Computed values

Task: estimate the r2SCAN+rVV10 result for interstitial Cu in Li10PbHg5Sn4Te20 [I222] (remark: with one Li atom pushed out of its site, may include the filling of a band).
Answer: binding energy of a single interstitial Cu atom -0.39 eV

Task: estimate the r2SCAN+rVV10 result for interstitial Cu in Cd6GeTe8 [F-43m].
Answer: binding energy of a single interstitial Cu atom 0.33 eV, change in cell volume induced by one extra copper atom 19.4 Å^3 and change in the cell's net magnetic moment due to a single copper interstitial 0.00 Bohr magnetons